crystal, system, method, remark, thermochemical threshold at 0 K [eV]
gas-phase dissociative ionization e⁻ + acnac → CH3C(O)CHC(CH3)NCH2⁺ + H + 2 e⁻, parent molecule: the neutral radical of the 4-methylamino-3-penten-2-onato ligand, PBE0-D3(BJ)//ωB97X-D3(BJ), not checked against measurements, 9.91
the gas-phase dissociative ionization e⁻ + IrOF4 → IrOF3 + F⁺ + 2 e⁻, -, CCSD(T)//ωB97X-D3(BJ), not checked against measurements; some of this molecule's thresholds have a large triples correction, 19.75
gas-phase dissociative electron attachment e⁻ + Mo(NtBu) → Mo + NtBu⁻, -, r2SCAN-D4//ωB97X-D3(BJ), not checked against measurements; a ground state's spin is unsure, 2.58
H⁻ + AlH(NiPr2)⁺ ion-pair channel of gas-phase AlH2(NiPr2) under electron impact, -, B2GP-PLYP-D3(BJ)//ωB97X-D3(BJ), not checked against measurements, 8.89
dissociative electron attachment to gas-phase IrH(PF3)3 yielding Ir(PF3)3⁻ + H, -, B2GP-PLYP-D3(BJ)//ωB97X-D3(BJ), not checked against measurements, 0.04
gas-phase ion-pair formation e⁻ + Nb(NtBu)(OH)3 → Nb(OH)3⁻ + NtBu⁺ (rearranged) + e⁻, -, r2SCAN-D4//ωB97X-D3(BJ), not checked against measurements, 11.20
gas-phase dissociative electron attachment e⁻ + SiH3(hmds) → SiH3 + hmds⁻, hmds: bis(trimethylsilyl)amido, B2GP-PLYP-D3(BJ)//ωB97X-D3(BJ), not checked against measurements, 2.01
gas-phase dissociative ionization e⁻ + Ge(O)Me2 → Ge(O)Me⁺ + CH3 + 2 e⁻, -, PBE0-D3(BJ)//ωB97X-D3(BJ), not checked against measurements, 10.87
CrOF2⁺ + F + 2e⁻ channel in electron ionization of gaseous CrOF3, -, CCSD(T)//ωB97X-D3(BJ), not checked against measurements; some of this molecule's thresholds have a large triples correction; spin-contaminated, 14.86
gas-phase dissociative electron attachment e⁻ + ZrMe3 → ZrMe2⁻ + CH3, -, B2GP-PLYP-D3(BJ)//ωB97X-D3(BJ), not checked against measurements; spin-contaminated, 2.54
dissociative ionization of gaseous NiCl2(OH2) to NiCl2⁺ + H2O + 2e⁻ by electron impact, -, r2SCAN-D4//ωB97X-D3(BJ), not checked against measurements; a ground state's spin is unsure, 12.07
gas-phase dissociative ionization e⁻ + ZrCpMe3 → ZrCpMe2 + CH3⁺ + 2 e⁻, -, ωB97M-V//ωB97X-D3(BJ), not checked against measurements, 12.83
the gas-phase dissociative ionization e⁻ + Co(OMe)2 → Co(OMe)⁺ + OCH3 + 2 e⁻, -, B2GP-PLYP-D3(BJ)//ωB97X-D3(BJ), not checked against measurements, 11.56
gas-phase negative-ion formation process VO + e⁻ → O⁻ + V, -, ωB97M-V//ωB97X-D3(BJ), "not checked against measurements; unsure, as CCSD(T) disagrees; a ground state's spin is unsure", 4.58
gas-phase dissociative ionization e⁻ + SbH2Me → SbHMe + H⁺ + 2 e⁻, -, B2GP-PLYP-D3(BJ)//ωB97X-D3(BJ), not checked against measurements, 16.29
gas-phase ion-pair formation e⁻ + LaMe2(OH) → LaMe2⁺ + OH⁻ + e⁻, -, ωB97M-V//ωB97X-D3(BJ), not checked against measurements, 8.80